| crystal | space group | method | result | lab value |
|---|---|---|---|---|
| orthorhombic MgSiN2 | Pna21 | DFT (r2SCAN) | density 3.15 g/cm³; energy above competing phases -215 meV/atom; cohesive energy 5.36 eV/atom | density = 3140 kg/m³ (ceramic, 300 K) |
| LiYMgWN₄ | Pc, No. 7 | DFT (r2SCAN) | density 5.42 g/cm³; cohesive energy 5.49 eV/atom | - |